At the HSE06 level, Te on the As site next to S on the As site in ZB GaAs (remark: the host may rearrange around S_As–Te_As(0)) shows a transition level above valence band (+2/0) of 1.20 eV and a transition level below conduction band (+2/0) of 0.15 eV.

According to r²SCAN+rVV10, the (110) face of SrBi3 in Pm-3m, no. 221 (2 Bi termination above SrBi) has a work function of 4.12 eV.

At the HSE06 level, the (11-1) face of Cu(OH)F in P2_1/c, no. 14 (F termination above Cu, from the bulk band edges) shows an ionization energy of 8.05 eV.

According to HSE06, the O self-interstitial in Sr3MgPtO6 in R-3c, no. 167 has a transition level above valence band (+1/0) of 0.33 eV, a transition level below conduction band (+1/0) of 4.16 eV, a transition level above valence band (0/-1) of 2.35 eV, a transition level below conduction band (0/-1) of 2.14 eV, a transition level above valence band (-1/-2) of 2.44 eV and a transition level below conduction band (-1/-2) of 2.05 eV.

At the r2SCAN level, the (001) face of K2HgCl4·H2O in Pbam, no. 55 (HgO termination above 2 Cl and, on the other side, K2Cl2 termination above HgO) shows a mean surface energy of 0.22 J/m² and a mean tensile surface stress averaged over directions of 0.1 N/m.

At the r²SCAN+U level, inverse spinel NiGa2O4 in Imma, no. 74 shows a formation energy of -1.95 eV/atom.

At the r²SCAN with HSE06 band edges level, H at an interstitial site in wolframite-type MgMoO4 (remark: further charges may be stable) shows a unpaired electrons (charge +1) of 0.00 and a unpaired electrons (charge 0) of 1.

According to r²SCAN with HSE06 band edges, C on N's site in Ba4TiN4 in P-1 (site 2i at 0.08 0.64 0.14) has a unpaired electrons (charge +3) of 0.00, a unpaired electrons (charge +2) of 1, a unpaired electrons (charge 0) of 1 and a unpaired electrons (charge -1) of 0.00.

According to r²SCAN+rVV10 with HSE06 band edges, Al on Mg's site in MgZnSe2 in Pmn21 has a transition level above valence band (+1/0) of 2.94 eV and a transition level below conduction band (+1/0) of 0.04 eV.

Experimentally, Ag2O3 (Fdd2) has a formation enthalpy of 33.9 kJ/mol (298 K). According to r2SCAN, Ag2O3 in Fdd2, no. 43 has a formation energy of -0.04 eV/atom.

At the r²SCAN+rVV10 with HSE06 band edges level, Li on Hg's site in HgZn3Te4 in Pmn21 shows a transition level above valence band (0/-1) of 0.05 eV and a transition level below conduction band (0/-1) of 1.59 eV.

According to r²SCAN with HSE06 band edges, the O self-interstitial in NaErO2 in C2/c, no. 15 (at the defect's most favorable μ limit) has a formation energy with Fermi level at valence band top (charge +1) of 1.34 eV, a formation energy with Fermi level at valence band top (charge 0) of 2.07 eV, a formation energy with Fermi level at valence band top (charge -1) of 5.46 eV and a formation energy with Fermi level at valence band top (charge -2) of 9.06 eV.